HSE03 run on ScInN2 in R-3m, -0.75% uniaxial strain along [0001] finished: calculated direct band gap = 3.595 eV
GLLB-SC run on monoclinic B4As3Sb in Cm, -1% (001) biaxial strain finished: calculated direct band gap = 1.662 eV
PBEsol run on tetragonal NbYO4 in I-4m2, +1% [110] uniaxial strain finished: calculated direct band gap = 2.338 eV; vs measured: unstrained NbYO4 (C2/c): band gap = 4.1 eV
HSE06@PBE run on orthorhombic Ga3PAs2 in Imm2, sheared by +1.12% between the [010] and [100] axes finished: calculated direct band gap = 1.699 eV
HSE06@PBE run on zinc-blende GaAs finished: calculated direct band gap = 0.832 eV; vs measured: band gap = 1.43 eV (sphalerite, at Γ)
GW (G0W0 from PBE) run on wurtzite BeS finished: calculated direct band gap = 6.626 eV
PBEsol run on Sn3Si2 in Cm, -1% biaxial strain in the (001) plane (remark: doubtful: the gap is so narrow that the bands may be crossed or inverted) finished: calculated direct band gap = 0.169 eV
revPBE+D3(BJ) run on α-HgS finished: calculated direct band gap = 0.949 eV; vs measured: band gap = 2.0 eV (α (cinnabar, hexagonal))
GW (G0W0 from LDA) run on ZB InP, -1% [110] uniaxial strain finished: calculated direct band gap = 0.981 eV; vs measured: unstrained InP (sphalerite, F-43m): band gap = 1.35 eV (at Γ)
B3LYP run on Zr3Ge3N8 in C2, +0.5% biaxial strain in the (100) plane finished: calculated direct band gap = 3.136 eV
mBJ run on monoclinic GeSi2O6 in C2, -1% [001] uniaxial strain finished: calculated direct band gap = 7.366 eV
r2SCAN+SOC run on SnBi2Te4, sheet finished: calculated direct band gap = 0.367 eV
HSEsol run on cubic PbTiO3 in Pm-3m finished: calculated direct band gap = 2.662 eV
r2SCAN+rVV10 run on monoclinic SnZrSr2O6 in C2/m finished: calculated direct band gap = 4.404 eV
PW91 run on monoclinic Sn2Ge3SiN8 in Cm, -1.2% [001] uniaxial strain finished: calculated direct band gap = 1.192 eV
HSE06 run on Mg4GeSiO8 in P3m1 finished: calculated direct band gap = 5.824 eV